Computed values

With HSE06, we obtain for a F_Se center in B1 PbSe a distance from the F atom to its nearest neighbour, Pb (charge +1) of 2.52 Å and a displacement of the F atom from the lattice site (charge +1) of 0.79 Å.